Computed values

MoZnInF6 [P312] by DFT-LDA -> formation energy per atom -2.20 eV per atom
brownmillerite-type Ca₂Co₂O₅ [Ima2] by DFT (PBEsol) (remark: not the ground state) -> formation energy per atom -1.89 eV per atom
monoclinic MgCd₃OTe₃ [Pm] by r2SCAN meta-GGA -> formation energy per atom -0.74 eV per atom
tetragonal La₃SnC [I4mm] by r2SCAN meta-GGA (remark: doubtful: it relaxed to a cell whose proportions differ from the given one's by over 8%) -> formation energy per atom -0.45 eV per atom
HgMg3STe3 [Amm2] by AM05 (remark: doubtful: it includes the strain energy of another functional's geometry) -> formation energy per atom -0.68 eV per atom
monoclinic Ga₄Sn [C2/m] by OFR2 -> formation energy per atom 0.08 eV per atom
Al2BiAsTe4 [P2/m] by DFT-LDA -> formation energy per atom -0.08 eV per atom
cubic AgRhPdZn [F-43m] by rSCAN -> formation energy per atom -0.11 eV per atom
rhombohedral InAu₂Sb [R-3m] by r2SCAN meta-GGA -> formation energy per atom -0.10 eV per atom
cubic RhSn₂ [Fm-3m] by SevenNet-0 (machine-learned potential) -> formation energy per atom -0.43 eV per atom
monoclinic RbAlTe₂ [C2/c] by r2SCAN meta-GGA -> formation energy per atom -0.97 eV per atom
Rb2H2S [I4/mmm] by r2SCAN meta-GGA -> formation energy per atom -0.74 eV per atom
ZrTi2Pd3Si3 [P3m1] by rSCAN (remark: doubtful: it includes the strain energy of another functional's geometry) -> formation energy per atom -0.73 eV per atom
rhombohedral Cd₄SSeTe₂ [R3m] by AM05 (remark: doubtful: it includes the strain energy of another functional's geometry) -> formation energy per atom -0.46 eV per atom
rhombohedral Zr₂InN [R3m] by AM05 -> formation energy per atom -1.27 eV per atom
tetragonal SrAuSn [P4/nmm] by BEEF-vdW -> formation energy per atom -0.59 eV per atom
rhombohedral Hg₇Se₅Te₂ [R3m] by PBEsol+D3(BJ) (remark: doubtful: it includes the strain energy of another functional's geometry) -> formation energy per atom -0.09 eV per atom
cubic Sc₆Sn₂N [Fm-3m] by r2SCAN meta-GGA -> formation energy per atom -0.92 eV per atom
tetragonal LaCu₂GaGe [I4mm] by r2SCAN meta-GGA -> formation energy per atom -0.56 eV per atom
tetragonal CdZn₄O₅ [I-4m2] by DFT (PBEsol) -> formation energy per atom -1.36 eV per atom
tetragonal CaCuIn₅ [P4/mmm] by optPBE-vdW -> formation energy per atom -0.18 eV per atom
orthorhombic TiCoCu [Cmcm] by r2SCAN meta-GGA -> formation energy per atom -0.20 eV per atom
tetragonal In₃BSb₄ [I-42m] by SCAN (remark: doubtful: it includes the strain energy of another functional's geometry) -> formation energy per atom 0.04 eV per atom
ringwoodite (Mg₂SiO₄) by WC (remark: doubtful: it includes the strain energy of another functional's geometry) -> formation energy per atom -2.88 eV per atom; vs lab value: formation enthalpy -513.3 kcal/mol (spinel, 298 K)
rhombohedral Ti₂IrN [R-3m] by r2SCAN+SOC -> formation energy per atom -1.35 eV per atom
monoclinic BiGaS₃ [P2₁/m] by DFT-LDA (remark: doubtful: it includes the strain energy of another functional's geometry) -> formation energy per atom -0.54 eV per atom
ZrAuIn [Cmcm] by r2SCAN meta-GGA -> formation energy per atom -0.50 eV per atom
monoclinic YSc₂In₃Se₆ [C2/m] by vdW-DF-cx -> formation energy per atom -1.34 eV per atom
hexagonal CsCdP [P-6m2] by RPA@r2SCAN -> formation energy per atom -0.43 eV per atom
tetragonal HfTi₃Zn₂ [P4mm] by vdW-DF-cx (remark: doubtful: it includes the strain energy of another functional's geometry) -> formation energy per atom -0.15 eV per atom
tetragonal Zr₅Cd [P4/mmm] by DFT-LDA (remark: doubtful: it includes the strain energy of another functional's geometry) -> formation energy per atom -0.03 eV per atom
monoclinic Y₄Te₃S₄ [C2/m] by LAK (remark: doubtful: it includes the strain energy of another functional's geometry) -> formation energy per atom -1.95 eV per atom